Formula & Symmetry & Theory & Result \\
\hline
Sn7Si & P-43m, No. 215 & DFT (LDA) & Hill-averaged shear modulus GH 30.60 GPa; Young's modulus E in the Hill approximation 76.18 GPa; elastic constant C11 79.28 GPa; elastic constant C12 35.01 GPa; elastic constant C44 38.01 GPa \\
KLiSbNbO6 & R3, No. 146 & SevenNet-l3i5+D3(BJ) (machine-learned potential) & Hill-averaged shear modulus GH 76.44 GPa; Young's modulus E in the Hill approximation 190.2 GPa; elastic constant C11 223.5 GPa; elastic constant C12 53.66 GPa; elastic constant C13 81.85 GPa; elastic constant C33 239.0 GPa \\